Crystal	Symmetry	Theory	Density of states N(E) averaged over approximately EF ± 0.4 eV [states/eV per atom]
TiNb2Ge2	#127	DFT-r2SCAN	0.372
Sc6IrAg5	Immm	r²SCAN+SOC	0.727